Simulation summary

* rhombohedral Na₃VO₄·3H₂O (R3, No. 146): r²SCAN net moment 0.00 μB/atom
* LaTaCuSi (Pmmm): r²SCAN net moment 0.00 μB/atom
* Ni3NbO6 (R3): r2SCAN+U (remark: the magnetic order is undecided) net moment 0.10 μB/atom
* cubic Ga₂CuCo₃Ti₂ (Pn3̄m, No. 224): r²SCAN net moment 0.00 μB/atom
* hexagonal Cr₂TaC₂P (P6₃/mmc, No. 194): r²SCAN net moment 0.69 μB/atom
* triclinic Re₈Ca₄SrBa₃O₂₄ (P1, No. 1): HSE06 net moment 0.00 μB/atom
* hexagonal AlLiHO (P6₃/mmc, No. 194): r2SCAN+rVV10 net moment 0.00 μB/atom
* VNi6Si (P4/mmm): r²SCAN (remark: the magnetic order is undecided) net moment 0.05 μB/atom